crystal	case	method	remark	result
thermal ALD of CoSi on Co/Si-terminated CoSi(100) from CoCp2, then Si3H8	doses: 10 Pa for 2 s then 100 Pa for 10 s, with 5 s purges	a mean-field microkinetic model on RPBE//rev-vdW-DF2 (worse than guessing on published processes)	this model missed its lab check; growth from the precursor alone may be false; the model has no sink for the precursor's carbon, so any that stays limits growth; no growth of CoSi, with solid C favoured; that may be false, as this functional puts deposition too far uphill	net GPC (Co, 100 °C) 0.00 atoms/nm²; net GPC (Si, 100 °C) 0.00 atoms/nm²; net GPC (Co, 200 °C) 0.00 atoms/nm²; net GPC (Si, 200 °C) 0.00 atoms/nm²; net GPC (Co, 300 °C) 0.0074 atoms/nm²; net GPC (Si, 300 °C) 0.015 atoms/nm²
thermal ALD of Co on Co(0001) from CoCp2, then chd	doses: 10 Pa for 2 s then 100 Pa for 10 s, with 5 s purges, chd: 1,3-cyclohexadiene	a mean-field microkinetic model on r2SCAN+rVV10//rev-vdW-DF2 (worse than guessing on published processes)	this model missed its lab check; the model has no sink for the precursor's carbon, so any that stays limits growth; saturation is unsure, as dense layers rebuild the surface; self-limited growth, with solid C favoured	net GPC (Co, 200 °C) 0.57 atoms/nm²; net GPC (Co, 300 °C) 1.3 atoms/nm²; net GPC (Co, 400 °C) 0.94 atoms/nm²